First-principles data

formula, theory, remark, result
cubic SiGe(110) covered by cubic CeO2(110), r²SCAN+rVV10, -, work of separation W_sep 2.25 J m-2; smallest cross-interface atomic separation 1.65 Å; dipole potential step across the interface -1.54 eV
trigonal InSiTe3(0001) covered by hexagonal Yb3Si5(10-10), r²SCAN+rVV10, this method failed a lab check: work of separation, work of separation W_sep 0.753 J m-2
monoclinic AlNbO4(110) covered by cubic ZnS(110), r²SCAN+rVV10, -, work of separation W_sep 0.589 J m-2; smallest cross-interface atomic separation 2.13 Å; dipole potential step across the interface 1.01 eV
"Pmmn CuTe(001) on P42/mnm TaO2(101), fit 3", r²SCAN+rVV10, -, work of separation W_sep 0.762 J m-2; smallest cross-interface atomic separation 2.84 Å; work function of CuTe minus that of TaO2 1.29 eV